Relaxed structures from a DFT study of the Ga vacancy at the perfect screw dislocation in GaAs (F-43m)

They can include metastable forms and reference structures, such as a clean host or a free molecule. Learned potentials proposed many of the starting structures, and made any amorphous part.

The defect in the dipole's cell (As288Ga287, net moment 1 μB), relaxed in r2SCAN:
575
Lattice="21.2493 -19.6576 2.0034 20.655 19.6576 -2.0062 0 0 16.0337" pbc="T T T"
Ga 30.11 10.225 -0.984
As 27.784 9.444 -0.764
Ga 13.839 6.896 -0.672
As 13.841 9.352 -0.744
As 25.469 6.18 -0.573
Ga 16.155 10.186 -0.596
Ga 23.126 10.258 -0.573
As 16.149 12.641 -0.562
Ga 25.433 13.55 -0.601
As 18.513 6.125 -0.501
Ga 20.824 6.964 -0.489
As 20.812 9.42 -0.531
As 23.116 12.715 -0.512
Ga 18.46 13.479 -0.475
Ga 18.544 3.672 -0.355
As 18.434 15.932 -0.331
Ga 20.735 16.783 -0.301
Ga 16.433 0.382 -0.038
Ga 40.719 0.401 0.023
As 20.658 19.232 -0.036
As 28.227 -0.233 0.104
Ga 5.791 0.481 0.111
As 25.727 -3.632 0.403
Ga 14.124 -2.955 0.385
As 5.691 2.921 0.386
Ga 35.976 3.61 0.413
Ga 28.006 -2.662 0.473
As 33.671 2.74 0.551
Ga 8.006 3.697 0.623
As 11.855 -3.884 0.693
As 8.011 6.164 0.738
As 30.396 -6.926 0.848
Ga 11.813 -6.301 0.769
Ga 31.288 6.925 0.874
As 10.334 9.408 0.988
As 31.288 9.39 0.968
As 9.461 -6.976 1.112
Ga 28.947 3.642 1.136
Ga 10.331 6.945 1.067
Ga 32.692 -6.088 1.184
As 28.969 6.126 1.159
Ga 12.661 10.193 1.206
As 32.656 -3.584 1.251
As 12.73 2.785 1.335
Ga 26.619 10.266 1.278
As 15.019 6.094 1.378
Ga 24.304 6.991 1.44
As 17.324 9.382 1.425
As 24.298 9.448 1.414
As 26.619 12.73 1.355
Ga 14.972 13.464 1.423
Ga 7.043 -2.771 1.524
Ga 15.033 3.636 1.526
As 21.992 6.153 1.524
Ga 17.334 6.925 1.478
Ga 19.637 10.218 1.473
As 19.625 12.673 1.522
Ga 21.935 13.513 1.517
As 4.742 -3.646 1.579
Ga 34.997 -2.892 1.58
As 26.641 2.88 1.558
As 10.716 -0.57 1.663
As 19.714 2.85 1.686
Ga 22.017 3.697 1.662
As 21.899 15.966 1.674
Ga 26.667 0.404 1.809
As 34.817 -0.444 1.858
Ga 12.949 0.369 1.923
As 17.509 -0.452 2.032
As 24.381 -0.402 2.008
Ga 2.282 0.436 2.001
Ga 19.804 0.402 1.978
Ga 37.169 0.379 1.99
As 6.961 -0.335 2.094
As 20.007 -16.806 2.286
Ga 22.311 -15.954 2.305
As 22.201 -3.692 2.302
Ga 17.572 -2.904 2.281
Ga 24.505 -2.843 2.335
As 22.286 -13.499 2.443
As 19.924 -6.987 2.446
As 15.27 -3.754 2.407
As 37.165 2.819 2.371
Ga 4.536 3.729 2.407
Ga 17.629 -12.742 2.485
Ga 24.597 -12.661 2.52
As 17.622 -10.284 2.54
Ga 19.936 -9.443 2.493
Ga 15.279 -6.209 2.539
Ga 22.235 -6.144 2.453
As 15.313 -13.583 2.578
As 24.595 -10.202 2.552
As 26.911 -6.901 2.618
As 29.24 -3.613 2.628
Ga 10.613 -2.917 2.613
Ga 26.907 -9.357 2.687
As 9.179 3.013 2.725
Ga 32.525 3.609 2.681
Ga 12.964 -9.488 2.751
As 12.967 -7.036 2.769
Ga 29.238 -6.084 2.802
As 32.473 6.079 2.812
Ga 30.113 10.232 3.022
Ga 9.079 0.607 3.069
As 11.524 6.111 3.14
As 33.907 -7.007 3.182
Ga 8.29 -6.107 3.181
As 30.14 2.987 3.176
Ga 11.528 3.643 3.234
Ga 27.797 6.95 3.215
As 27.794 9.421 3.237
Ga 13.842 6.924 3.337
As 13.829 9.388 3.263
As 8.315 -3.635 3.358
Ga 31.531 -2.953 3.362
As 25.472 6.172 3.435
Ga 16.15 10.196 3.41
Ga 23.121 10.249 3.434
As 16.14 12.653 3.44
Ga 25.428 13.541 3.399
As 18.505 6.114 3.506
Ga 20.817 6.956 3.518
As 20.807 9.412 3.476
As 23.112 12.705 3.494
Ga 18.453 13.486 3.532
As 36.208 -3.738 3.553
Ga 3.546 -2.838 3.643
As 16.22 2.812 3.592
Ga 25.486 3.719 3.56
Ga 38.513 -2.899 3.688
As 23.183 2.883 3.69
Ga 18.532 3.657 3.655
As 18.423 15.942 3.676
Ga 20.726 16.79 3.711
Ga 29.823 0.714 3.805
As 38.437 -0.447 3.927
As 3.39 -0.398 3.986
As 20.965 -0.426 4.008
As 27.736 -0.411 3.995
Ga 16.27 0.373 3.975
Ga 23.244 0.436 3.975
Ga 33.907 0.396 4.047
Ga 40.737 0.402 3.99
As 20.636 19.24 3.981
As 13.941 -0.483 4.074
Ga 5.657 0.437 4.074
As 23.482 -16.773 4.285
Ga 18.824 -16 4.32
As 18.736 -3.728 4.301
Ga 21.037 -2.876 4.274
Ga 18.76 -6.182 4.444
As 25.685 -3.652 4.417
Ga 14.079 -2.928 4.392
As 5.712 2.905 4.395
Ga 35.995 3.636 4.441
As 18.801 -13.543 4.469
As 25.763 -13.475 4.53
Ga 21.114 -12.7 4.456
As 21.104 -10.243 4.5
Ga 23.419 -9.404 4.54
As 16.451 -7.025 4.529
As 23.406 -6.948 4.485
Ga 28.01 -2.848 4.534
As 31.705 -0.62 4.47
Ga 14.144 -12.772 4.628
Ga 16.455 -9.48 4.561
Ga 25.72 -6.109 4.58
As 33.684 2.797 4.624
Ga 28.076 -12.654 4.704
As 14.143 -10.319 4.705
As 28.076 -10.202 4.713
As 11.745 -3.668 4.678
Ga 8 3.832 4.683
Ga 11.759 -6.154 4.769
As 7.989 6.254 4.762
Ga 30.402 -9.424 4.944
As 30.41 -6.97 4.864
Ga 31.294 6.924 4.884
As 10.339 9.412 5.002
As 31.289 9.387 4.97
As 9.451 -6.959 5.126
Ga 10.335 6.955 5.076
Ga 32.764 -6.304 5.199
As 28.966 6.154 5.206
As 32.805 -3.885 5.281
Ga 28.933 3.701 5.329
Ga 12.667 10.181 5.255
Ga 26.611 10.263 5.271
As 12.725 2.736 5.375
As 15.012 6.08 5.383
As 17.321 9.379 5.429
As 24.294 9.441 5.42
As 26.605 12.721 5.358
Ga 14.982 13.446 5.449
Ga 7.061 -2.814 5.498
Ga 15.032 3.613 5.544
As 21.989 6.153 5.531
Ga 17.329 6.919 5.486
Ga 24.301 6.985 5.451
Ga 19.636 10.217 5.479
As 19.626 12.675 5.526
Ga 21.939 13.517 5.521
As 4.747 -3.662 5.579
Ga 35.078 -2.952 5.585
As 26.625 2.906 5.593
Ga 9.044 0.554 5.676
As 19.712 2.85 5.693
Ga 22.015 3.699 5.676
As 21.909 15.974 5.676
As 35.14 -0.5 5.922
As 17.504 -0.46 5.981
As 6.835 -0.393 6.025
As 24.37 -0.398 6.032
Ga 2.277 0.436 6.043
Ga 19.787 0.401 5.96
Ga 37.385 0.379 6.008
Ga 26.64 0.472 5.979
Ga 12.858 0.33 6.139
As 20.007 -16.809 6.288
Ga 22.31 -15.962 6.307
As 22.199 -3.69 6.318
Ga 17.561 -2.909 6.277
As 22.287 -13.507 6.45
As 15.262 -3.762 6.388
Ga 24.503 -2.842 6.367
As 37.2 2.813 6.376
Ga 4.533 3.727 6.389
Ga 17.632 -12.734 6.497
Ga 24.598 -12.666 6.529
Ga 19.936 -9.44 6.505
As 19.923 -6.985 6.461
Ga 15.276 -6.216 6.534
Ga 22.234 -6.144 6.467
As 15.317 -13.567 6.601
As 17.622 -10.278 6.554
As 24.588 -10.213 6.56
As 26.896 -6.937 6.623
As 29.229 -3.683 6.648
Ga 12.961 -9.488 6.725
Ga 26.906 -9.393 6.691
As 12.959 -7.033 6.716
As 9.173 2.868 6.657
Ga 29.221 -6.139 6.806
Ga 10.612 -3.018 6.825
Ga 32.432 3.636 6.763
As 32.463 6.1 6.836
As 31.677 -0.642 7.006
Ga 30.11 10.226 7.03
As 10.702 -0.592 7.085
As 11.509 6.104 7.146
Ga 8.269 -6.116 7.198
Ga 31.576 -3.07 7.196
Ga 11.482 3.641 7.211
Ga 27.771 7.008 7.23
As 27.78 9.455 7.242
As 33.916 -7.026 7.269
As 30.125 2.839 7.282
Ga 13.839 6.895 7.348
As 13.84 9.351 7.281
As 8.273 -3.658 7.397
As 25.465 6.177 7.449
Ga 16.155 10.181 7.423
Ga 23.127 10.256 7.442
Ga 25.432 13.548 7.409
As 18.513 6.125 7.516
Ga 20.825 6.963 7.53
As 20.811 9.419 7.485
As 16.15 12.636 7.458
As 23.115 12.714 7.503
Ga 18.46 13.477 7.543
As 36.219 -3.758 7.598
Ga 3.559 -2.829 7.644
As 16.246 2.819 7.609
Ga 25.479 3.724 7.614
Ga 38.519 -2.908 7.713
As 23.174 2.884 7.706
Ga 18.547 3.671 7.667
As 18.436 15.931 7.691
Ga 20.737 16.784 7.718
Ga 33.839 0.328 7.868
As 38.464 -0.46 8.005
As 3.484 -0.385 8.001
As 20.92 -0.422 8.019
As 27.773 -0.398 8.014
Ga 16.439 0.383 7.984
Ga 23.207 0.436 7.996
Ga 40.742 0.402 8.032
As 20.659 19.233 7.986
As 14.195 -0.503 8.065
Ga 5.788 0.48 8.128
As 23.476 -16.77 8.296
Ga 18.842 -15.988 8.33
As 18.72 -3.721 8.308
Ga 21.022 -2.872 8.284
Ga 29.986 0.544 8.345
As 25.692 -3.664 8.427
Ga 14.125 -2.954 8.403
As 5.69 2.921 8.403
Ga 35.987 3.61 8.434
As 18.811 -13.537 8.476
As 25.766 -13.475 8.542
Ga 21.12 -12.697 8.462
As 21.108 -10.243 8.507
Ga 23.42 -9.404 8.55
As 16.438 -7.015 8.539
As 23.408 -6.951 8.494
Ga 18.75 -6.177 8.453
Ga 28.003 -2.82 8.531
Ga 14.135 -12.749 8.645
Ga 16.447 -9.472 8.572
Ga 25.722 -6.116 8.587
As 33.679 2.735 8.598
Ga 8.006 3.696 8.64
Ga 28.072 -12.634 8.749
As 14.125 -10.286 8.714
As 28.076 -10.186 8.741
As 11.856 -3.884 8.709
Ga 11.813 -6.3 8.785
As 8.011 6.162 8.757
As 30.406 -6.957 8.877
Ga 31.29 6.954 8.905
Ga 30.41 -9.418 8.96
As 10.335 9.404 9.014
As 31.295 9.411 8.986
As 9.462 -6.975 9.126
Ga 10.331 6.941 9.089
Ga 32.72 -6.171 9.227
As 28.947 6.241 9.203
Ga 12.663 10.182 9.242
As 32.717 -3.697 9.321
Ga 28.955 3.816 9.267
Ga 26.616 10.277 9.29
As 12.73 2.786 9.354
As 15.019 6.095 9.398
As 17.324 9.382 9.445
As 24.298 9.45 9.431
As 26.618 12.737 9.368
Ga 7.041 -2.771 9.539
Ga 15.034 3.636 9.545
As 21.993 6.154 9.545
Ga 17.335 6.925 9.497
Ga 24.305 6.993 9.466
Ga 19.638 10.218 9.491
As 19.624 12.673 9.541
Ga 14.978 13.451 9.451
Ga 21.935 13.513 9.534
As 4.741 -3.647 9.594
Ga 35.044 -2.934 9.598
As 26.67 2.899 9.598
As 10.716 -0.569 9.678
As 19.717 2.851 9.711
Ga 22.021 3.698 9.699
As 21.898 15.966 9.694
As 34.932 -0.488 9.909
Ga 12.95 0.371 9.941
As 24.354 -0.395 10.037
Ga 2.283 0.436 10.02
Ga 19.809 0.405 10.023
Ga 26.627 0.434 9.986
Ga 37.246 0.374 10.011
As 17.513 -0.45 10.06
As 6.959 -0.335 10.111
As 20.014 -16.806 10.301
Ga 22.316 -15.953 10.321
As 22.197 -3.69 10.319
Ga 17.574 -2.902 10.303
As 15.272 -3.75 10.425
Ga 24.498 -2.837 10.368
As 37.181 2.816 10.387
Ga 4.537 3.731 10.425
As 22.288 -13.499 10.46
Ga 17.63 -12.742 10.503
Ga 24.598 -12.661 10.537
Ga 19.935 -9.443 10.511
As 19.922 -6.987 10.464
Ga 22.232 -6.143 10.472
As 15.314 -13.583 10.598
As 17.621 -10.284 10.557
As 24.594 -10.203 10.569
As 26.91 -6.904 10.635
Ga 15.282 -6.203 10.557
As 29.264 -3.621 10.65
Ga 10.614 -2.915 10.628
Ga 26.907 -9.358 10.705
As 9.178 3.013 10.742
Ga 32.483 3.64 10.733
Ga 12.969 -9.476 10.769
As 12.971 -7.026 10.786
Ga 29.238 -6.088 10.814
As 32.486 6.106 10.832
Ga 30.055 0.601 10.913
Ga 30.115 10.249 11.041
Ga 9.078 0.607 11.085
As 33.912 -7.021 11.242
Ga 8.291 -6.103 11.195
As 30.14 3.015 11.217
As 11.524 6.111 11.161
Ga 11.527 3.643 11.253
Ga 27.779 7.013 11.257
As 13.831 9.385 11.294
As 27.786 9.466 11.265
As 8.316 -3.632 11.373
Ga 31.577 -2.91 11.356
Ga 13.842 6.923 11.36
Ga 16.152 10.195 11.433
Ga 25.429 13.54 11.418
As 18.506 6.115 11.525
As 25.474 6.178 11.46
Ga 20.818 6.957 11.538
As 20.809 9.413 11.493
Ga 23.123 10.252 11.452
As 16.141 12.651 11.47
As 23.114 12.707 11.51
As 36.216 -3.755 11.592
As 16.221 2.813 11.61
Ga 25.508 3.718 11.6
Ga 18.453 13.486 11.553
Ga 38.516 -2.904 11.714
Ga 3.545 -2.84 11.661
As 23.201 2.884 11.719
Ga 18.533 3.659 11.676
As 18.42 15.941 11.705
Ga 20.723 16.79 11.733
As 38.446 -0.453 11.973
As 3.387 -0.399 12.007
As 21.001 -0.416 12.047
As 27.95 -0.306 11.963
Ga 16.269 0.374 11.997
Ga 23.297 0.438 12.049
Ga 33.938 0.372 12.039
Ga 40.741 0.402 12.02
As 20.632 19.239 12.011
As 13.941 -0.48 12.093
Ga 5.654 0.437 12.092
As 31.721 -0.569 12.248
As 23.484 -16.772 12.303
Ga 18.834 -15.996 12.336
As 18.745 -3.721 12.32
Ga 21.047 -2.866 12.299
As 25.7 -3.627 12.426
Ga 14.081 -2.925 12.41
As 5.712 2.907 12.413
As 18.807 -13.54 12.485
As 25.764 -13.472 12.548
Ga 21.118 -12.695 12.473
As 21.109 -10.237 12.517
As 16.458 -7.017 12.546
As 23.414 -6.937 12.5
Ga 18.767 -6.175 12.463
Ga 28.006 -2.748 12.496
Ga 36 3.639 12.453
Ga 14.152 -12.757 12.647
Ga 16.462 -9.471 12.578
Ga 23.423 -9.394 12.556
Ga 25.727 -6.085 12.592
As 33.704 2.79 12.622
Ga 28.077 -12.65 12.722
As 14.151 -10.306 12.721
As 28.077 -10.196 12.732
As 11.747 -3.661 12.695
Ga 8 3.834 12.7
Ga 11.762 -6.146 12.786
As 7.99 6.257 12.779
As 30.402 -6.951 12.886
Ga 31.293 6.948 12.898
Ga 30.4 -9.41 12.964
As 10.337 9.423 13.019
As 31.295 9.408 12.986
As 9.453 -6.946 13.144
Ga 10.334 6.962 13.093
Ga 32.743 -6.257 13.235
As 28.969 6.191 13.215
As 32.77 -3.833 13.323
Ga 28.981 3.734 13.313
Ga 12.661 10.2 13.275
Ga 26.609 10.273 13.305
As 12.724 2.736 13.392
As 15.014 6.077 13.402
As 17.324 9.379 13.448
As 24.294 9.447 13.439
As 26.605 12.728 13.385
Ga 7.062 -2.814 13.514
As 21.99 6.155 13.55
Ga 17.329 6.919 13.504
Ga 24.302 6.991 13.467
Ga 19.639 10.218 13.497
As 19.629 12.675 13.544
Ga 14.973 13.462 13.471
Ga 21.942 13.517 13.539
As 4.749 -3.662 13.597
Ga 35.052 -2.945 13.603
As 26.682 2.9 13.606
Ga 15.031 3.612 13.561
Ga 9.043 0.554 13.692
As 19.715 2.851 13.71
Ga 22.019 3.7 13.692
As 21.911 15.973 13.694
As 17.51 -0.457 13.999
As 35.098 -0.505 13.962
As 6.834 -0.393 14.042
Ga 19.796 0.401 13.982
Ga 37.345 0.373 14.042
As 24.55 -0.358 14.063
Ga 2.275 0.436 14.066
Ga 26.926 0.461 14.082
Ga 12.854 0.329 14.156
As 20.009 -16.808 14.307
Ga 22.312 -15.96 14.325
As 22.227 -3.67 14.333
Ga 17.567 -2.905 14.294
As 15.266 -3.757 14.405
Ga 24.534 -2.803 14.385
As 37.195 2.813 14.393
Ga 4.533 3.73 14.406
As 22.29 -13.503 14.467
Ga 17.639 -12.728 14.514
Ga 24.601 -12.66 14.546
Ga 19.944 -9.431 14.522
As 19.936 -6.974 14.477
Ga 22.249 -6.126 14.483
As 15.327 -13.562 14.614
As 17.63 -10.271 14.57
As 24.592 -10.204 14.576
As 26.9 -6.917 14.634
Ga 15.281 -6.21 14.551
As 29.199 -3.619 14.632
Ga 12.967 -9.477 14.74
Ga 26.908 -9.376 14.706
As 12.963 -7.023 14.733
As 9.173 2.869 14.674
Ga 32.443 3.651 14.733
Ga 29.212 -6.078 14.814
Ga 10.612 -3.017 14.842
As 31.357 -0.338 14.756
As 32.473 6.118 14.839
Ga 31.496 -2.808 15.137
As 10.699 -0.591 15.103
Ga 8.27 -6.113 15.218
As 30.181 2.762 15.165
Ga 11.482 3.642 15.227
As 11.509 6.106 15.161
As 33.904 -7.001 15.29
Ga 27.785 6.99 15.25
As 8.274 -3.655 15.415
As 36.195 -3.744 15.624
As 16.245 2.818 15.624
Ga 25.49 3.725 15.585
Ga 38.497 -2.905 15.735
Ga 3.561 -2.83 15.662
As 23.185 2.882 15.713
Ga 33.61 0.311 15.806
As 38.433 -0.458 16.036
As 3.487 -0.385 16.018
As 20.957 -0.416 16.024
Ga 23.264 0.428 15.978
As 14.191 -0.504 16.079
As 23.476 -16.769 16.315
Ga 18.838 -15.989 16.347
As 18.729 -3.716 16.323
Ga 21.034 -2.866 16.294
As 18.813 -13.536 16.493
Ga 21.122 -12.693 16.479
As 21.114 -10.237 16.524
As 23.422 -6.936 16.511
Ga 18.757 -6.172 16.469
As 25.767 -13.471 16.559
Ga 16.453 -9.467 16.588
Ga 23.426 -9.393 16.566
As 16.444 -7.011 16.555
Ga 25.738 -6.088 16.6
Ga 14.145 -12.741 16.656
As 14.13 -10.279 16.729
Ga 28.074 -12.627 16.765
As 28.078 -10.175 16.755
Ga 30.409 -9.394 16.972
